First-principles data

Within PBEsol on HSE06 bands, mobile electrons in hexagonal GaS (remark: Along at least one direction, the mobility isn't converged; The power factor isn't converged with the carriers' mesh of wavevectors) is found to have an effective density of states (300 K) of 4.8 ×10¹⁹ per cm³, a modeled Seebeck coefficient at a carrier concentration of 1 × 10¹⁸ cm⁻³ and 300 K of -490 μV K⁻¹, a modelled peak thermoelectric power factor at room temperature of 18 μW/(cm K²), an ε_inf of 5.90, a static relative permittivity of 8.1 and a high-energy cut-off of the phonon spectrum of 45 meV.

Within PBEsol on HSE06 bands + SOC, holes in TeSe₅ [C2, no. 5] (remark: The mobility isn't shown to be converged with the carriers' mesh of wavevectors; Its two meshes differ by a factor of 1.5 or more, so the mobility and what follows from it may be far off; The power factor isn't converged with the carriers' mesh of wavevectors) is found to have an effective density of states (300 K) of 3.4 ×10¹⁹ per cm³, a modeled Seebeck coefficient at a carrier concentration of 1 × 10¹⁸ cm⁻³ and 300 K of 430 μV K⁻¹, a modelled peak thermoelectric power factor at room temperature of 16 μW/(cm K²), an ε_inf of 12.5, a static relative permittivity of 15.4 and a high-energy cut-off of the phonon spectrum of 30 meV.

Mobile electrons in rhombohedral AlBiO₃ [R3c, no. 161] was studied in PBEsol on HSE06 bands + SOC (remark: The mobility isn't shown to be converged with the carriers' mesh of wavevectors; The power factor isn't converged with the carriers' mesh of wavevectors), where its effective density of states (300 K) equals 3.6 ×10¹⁹ per cm³, its modeled Seebeck coefficient at a carrier concentration of 1 × 10¹⁸ cm⁻³ and 300 K equals -440 μV K⁻¹, its modelled peak thermoelectric power factor at room temperature equals 7.1 μW/(cm K²), its ε_inf equals 5.20, its static relative permittivity equals 37.9 and its high-energy cut-off of the phonon spectrum equals 90 meV.

Mobile electrons in orthorhombic GeSe was studied in PBEsol on HSE06 bands + SOC (remark: Along at least one direction, the mobility isn't converged), where its effective density of states (300 K) equals 1.8 ×10¹⁹ per cm³, its modeled Seebeck coefficient at a carrier concentration of 1 × 10¹⁸ cm⁻³ and 300 K equals -510 μV K⁻¹, its modelled peak thermoelectric power factor at room temperature equals 19 μW/(cm K²), its ε_inf equals 13.0, its static relative permittivity equals 19.9 and its high-energy cut-off of the phonon spectrum equals 28 meV.

Holes in chalcopyrite-type CuPN₂ was studied in PBEsol on HSE06 bands + SOC (remark: The mobility isn't shown to be converged with the carriers' mesh of wavevectors), where its effective density of states (300 K) equals 39 ×10¹⁹ per cm³, its modeled Seebeck coefficient at a carrier concentration of 1 × 10¹⁸ cm⁻³ and 300 K equals 690 μV K⁻¹, its modelled peak thermoelectric power factor at room temperature equals 26 μW/(cm K²), its ε_inf equals 5.70, its static relative permittivity equals 10.1 and its high-energy cut-off of the phonon spectrum equals 140 meV.

Within PBEsol on HSE06 bands + SOC, mobile electrons in gamma-InSe [R3m, no. 160] (remark: The mobility isn't shown to be converged with the carriers' mesh of wavevectors) is found to have an effective density of states (300 K) of 0.11 ×10¹⁹ per cm³, a modeled Seebeck coefficient at a carrier concentration of 1 × 10¹⁸ cm⁻³ and 300 K of -210 μV K⁻¹, a modelled peak thermoelectric power factor at room temperature of 9.0 μW/(cm K²), an ε_inf of 7.10, a static relative permittivity of 9.6 and a high-energy cut-off of the phonon spectrum of 28 meV.

Holes in cubic Mg₂Si was studied in PBEsol on HSE06 bands + SOC (remark: The mobility isn't shown to be converged with the carriers' mesh of wavevectors; The power factor isn't converged with the carriers' mesh of wavevectors), where its effective density of states (300 K) equals 4.2 ×10¹⁹ per cm³, its modeled Seebeck coefficient at a carrier concentration of 1 × 10¹⁸ cm⁻³ and 300 K equals 510 μV K⁻¹, its modelled peak thermoelectric power factor at room temperature equals 52 μW/(cm K²), its ε_inf equals 14.0, its static relative permittivity equals 21.8 and its high-energy cut-off of the phonon spectrum equals 43 meV.

Within PBEsol on HSE06 bands + SOC, electrons in Ga2Te5 [I4/m] (remark: The mobility isn't shown to be converged with the carriers' mesh of wavevectors) is found to have an effective density of states (300 K) of 1.2 ×10¹⁹ per cm³, a modeled Seebeck coefficient at a carrier concentration of 1 × 10¹⁸ cm⁻³ and 300 K of -380 μV K⁻¹, a modelled peak thermoelectric power factor at room temperature of 17 μW/(cm K²), an ε_inf of 12.9, a static relative permittivity of 21.3 and a high-energy cut-off of the phonon spectrum of 29 meV.